{"formula": "gaseous Sn(NMe2)4", "xc": "PBE0-D3(BJ)", "Sn-N distance (centre to ligand) [Å]": 2.022, "intrinsic atomic orbital charge on the central Sn [e]": 1.48, "Bader charge on the central Sn [e]": 2.17}
{"formula": "a-In–Ga–Zn–O with cation ratio In:Ga:Zn = 2:1:2", "case": "O atom (bonded to 1 In and 2 Zn; 3.94 Å from the defect) at an O vacancy (charge 0; the missing O was bonded to 1 In, 1 Ga and 1 Zn; nearest metals Ga at 1.5 Å, Zn at 1.6 Å, In at 2.2 Å, Zn at 3.3 Å and Zn at 3.4 Å)", "xc": "LAK on r2SCAN geometries", "remark": "such values missed their lab check; a learned potential made the glass", "quadrupole coupling C_Q of ¹⁷O [MHz]": 3.55}
{"formula": "reaction Cu(dmap)2* + H* → Cu(dmap)* + Hdmap* on Al-terminated θ-CuAl2(001)", "case": "Hdmap: 1-dimethylamino-2-propanol, dmap: 1-dimethylamino-2-propoxide", "xc": "rev-vdW-DF2", "remark": "an earlier saddle may be higher", "Cu-O distance in the transition state (breaking bond) [Å]": 3.76, "O-H distance in the transition state (forming bond) [Å]": 1.34, "magnitude of the transition state's imaginary frequency (rigid slab) [cm-1]": 1074, "net Bader charge on the adsorbate in the transition state [e]": -2.29, "zero-point correction to the forward barrier [eV]": -0.07}
{"formula": "gas-phase reaction TiCl3(NHEt) → TiHCl3 + HN=CHMe", "xc": "PBE0-D3(BJ)", "magnitude of the transition state's imaginary frequency [cm-1]": 173, "C-H distance in the transition state (breaking bond) [Å]": 1.987, "Ti-N distance in the transition state (breaking bond) [Å]": 2.157, "Ti-H distance in the transition state (forming bond) [Å]": 1.701}
{"formula": "Al3Ti", "sg": "I4/mmm", "case": "(112) surface, axes: 3.8 × 3.8 × 8.6 Å", "xc": "optB88-vdW//rev-vdW-DF2", "remark": "not checked against measurements", "surface energy [J/m2]": 1.56}
{"formula": "clean Si(001)-2×1, strained by +3.0% in its plane, with its top layer of Sb", "case": "reaction 2 Sb (top layer) → Sb2(g) + a dimer vacancy (desorption of a group V dimer) at the two atoms of one dimer (bare Sb and bare Sb), 2.51 nm² surface cell", "xc": "rev-vdW-DF2//r2SCAN+rVV10", "remark": "not checked against measurements; for the first to leave a perfect terrace", "reaction energy (to the separated products) [eV]": 5.27}
{"formula": "near-interfacial Si DB (back bonds to 2 O and 1 Si) in the SiO2/Si0.75Ge0.25(110) structure with Si0.75Ge0.25 constrained in-plane to the Si lattice", "case": "1.4 Å into the amorphous SiO2 from interface 1, total charge 0, reaction: Si• + H2O → Si-OH + H", "xc": "r2SCAN+rVV10", "remark": "one path at one site in one model; the released atom ends up bonded, not free; an end point may not be fully relaxed; more than one step, with one saddle converged; not checked against measurements", "reverse barrier [eV]": 1.06}
{"formula": "a-In–Ga–Zn–O with cation ratio In:Ga:Zn = 3:2:1", "case": "O atom (bonded to 1 In, 1 Ga and 1 Zn at 1.86 to 2.16 Å), non-defective cell, melt-quench realization 1", "xc": "DFT-r2SCAN", "remark": "such values missed their lab check; a learned potential made the glass; the sign means little, as η is near 1", "quadrupole coupling C_Q of ¹⁷O [MHz]": 3.44, "field-gradient asymmetry η": 0.90}
{"formula": "asymmetric 35.4° grain boundary (1 -4 1)/(-11 -4 5) (Σ27) in fcc Ag", "xc": "DFT-r2SCAN", "radius of the largest interstitial hole, to the nearest nucleus [Å]": 2.30}
{"formula": "the gas-phase dissociative ionization e⁻ + BMe2Cl → BMe2 + Cl⁺ + 2 e⁻", "xc": "PBE0-D3(BJ)//ωB97X-D3(BJ)", "remark": "not checked against measurements", "thermochemical threshold energy at 0 K [eV]": 18.25}
{"formula": "a-GaZnO (Ga:Zn = 1:2)", "case": "Zn atom (bonded to 4 O; 2.36 Å from the defect) at an O vacancy (charge +2; the missing O was bonded to 4 Zn; nearest metals Zn at 2.1 Å, Zn at 2.4 Å, Zn at 2.5 Å, Zn at 2.9 Å and Ga at 3.0 Å)", "xc": "DFT-r2SCAN", "remark": "such values missed their lab check; a learned potential made the glass; includes a lasting rearrangement of the glass", "quadrupole coupling C_Q of ⁶⁷Zn [MHz]": 24.3, "field-gradient asymmetry η": 0.83}
{"formula": "otherwise clean Si0.25Ge0.75(001)-2×1, strained to the lattice of Si (−3.0%)", "case": "reaction H* + H* → H2(g) (recombinative desorption) at the two atoms of one dimer (Si-H and Si-H), 2.36 nm² cell", "xc": "rev-vdW-DF2//r2SCAN+rVV10", "remark": "not checked against measurements; one random arrangement of the alloy", "reaction energy (to the separated products) [eV]": 1.66, "reaction energy (to the adsorbed products, before desorption) [eV]": 1.59, "desorption energy of the gaseous product [eV]": 0.07}
{"formula": "amorphous SiO2 with 4.1 OH/nm²", "case": "reaction Ru(tmm)(CO)3 → Ru(tmm)(CO)2* + CO (Ru(tmm)(CO)3 = tricarbonyl(trimethylenemethane)ruthenium) at a full inhibitor layer of benzotriazole (bound by benzotriazole + OH* → C6H4N3* + H2O; 2.1 per nm²), 1.45 nm² supercell", "xc": "optB88-vdW//r2SCAN+rVV10", "remark": "not checked against measurements; one patch of a glass that a learned potential made; the slab has a lower form", "reaction energy (from the separated reactants to the adsorbed products) [eV]": 0.73, "reaction energy (from the separated reactants to the separated products) [eV]": 1.03}
{"formula": "Sr-site-substituted SrTiO3 in the perovskite structure (4 Ca per 8 f.u.)", "case": "one quasi-random cell, (001) film clamped to the lattice of SrMoO3, space group Pm, pseudocubic axes a ≤ b, single domain at 0 K and fixed strain", "xc": "r2SCAN+rVV10 with PBEsol's Born charges and ε∞", "remark": "this method missed its lab check; the perovskite cell's tilts and polarity may come from its cation order; for one orientation of the dopants; the cell is polar, so this may be a frozen ferroelectric's response; omits the quantum motion that keeps real SrTiO3 non-polar", "mean static permittivity": 52.6, "static permittivity normal to the film": 55.9, "static permittivity along a": 31.3, "static permittivity along b": 70.6, "static permittivity along c": 55.9}
{"formula": "SiH4 on clean Ni(111)", "case": "coverage 1.20 per nm², reacted: split into SiH3 (on Ni) and H (on Ni), 1 Si-H bond opened", "xc": "r2SCAN+rVV10", "remark": "this method missed its lab check", "reactive adsorption energy from the gas (negative if exothermic) [eV]": -2.45}
{"formula": "a-In–Ga–Zn–O with cation ratio In:Ga:Zn = 1:1:4", "case": "O atom (bonded to 1 Ga and 3 Zn at 1.87 to 2.06 Å), non-defective cell, melt-quench realization 4", "xc": "HSE06 on r2SCAN geometries", "remark": "such values missed their lab check; a learned potential made the glass", "quadrupole coupling C_Q of ¹⁷O [MHz]": -3.48}
{"formula": "otherwise H-covered 4H-SiC(000-1) with bilayer steps", "case": "reaction SiH2Cl2(g) → SiHCl2* + H* (dissociative adsorption) at two neighbouring atoms of a step's edge (bare Si and bare Si), 2.62 nm² cell", "xc": "ωB97M-V//r2SCAN+rVV10", "remark": "not checked against measurements; a structure isn't fully relaxed; its electronic state is in doubt", "reaction energy (from the separated reactants to the product) [eV]": -3.58}
{"formula": "CH3 adsorbate on a clean NiAl(110) substrate", "case": "associative (non-dissociative) adsorption at 1.08 nm⁻²", "xc": "vdW-DF2", "shortest bond from adsorbate C to surface Al [Å]": 2.02}
{"formula": "the gas-phase ion-pair formation e⁻ + LaF → La⁺ + F⁻ + e⁻", "xc": "ωB97M-V//ωB97X-D3(BJ)", "remark": "not checked against measurements; spin-contaminated; an atom's spin-orbit lowering may be too small", "thermochemical threshold energy at 0 K [eV]": 8.83}
{"formula": "monoclinic HfO2", "sg": "P21/c", "case": "Si on Hf's site, net spin 1 μB at charge -1 and 0 μB at charge -2", "xc": "DFT-r2SCAN", "mass-weighted displacement ΔQ between the charge states (-1/-2) [amu^½ Å]": 1.88, "largest displacement of an atom between the charge states (-1/-2) [Å]": 0.12}
{"formula": "OAc⁻ formation from gaseous TaCl4(OAc) by electron-induced ion-pair dissociation, leaving TaCl4⁺", "xc": "B2GP-PLYP-D3(BJ)//ωB97X-D3(BJ)", "remark": "not checked against measurements", "thermochemical threshold energy at 0 K [eV]": 8.31}
{"formula": "pair of neutral Y and Mo atoms in vacuum", "case": "lowest state found, impact parameter b = 0, vs. E_cm", "xc": "scalar-relativistic ωB97M-V", "remark": "not checked against measurements", "distance of closest approach (at 1000 eV) [Å]": 0.656, "distance of closest approach (at 3000 eV) [Å]": 0.468}
{"formula": "Er-doped wurtzite GaN with Er on 8.33% of cation sites", "case": "stress-free, Ga44Er4N48 SQS supercell, one configuration", "xc": "r2SCAN+rVV10", "remark": "not checked against measurements", "electromechanical coupling kt² [%]": 3.3}
{"formula": "fcc Al(111) with 3.6 Cl atoms per nm², deposited at random and annealed", "case": "mean of 2 samples, 111 Å² surface cell", "xc": "LAK + Boltzmann transport", "remark": "the same calculation in r2SCAN missed its lab check", "diffuseness 1 - p of electron scattering (share of drift momentum lost, 0 if specular)": 0.643, "added resistivity times thickness per surface of a thick film [μΩ cm nm]": 6.22}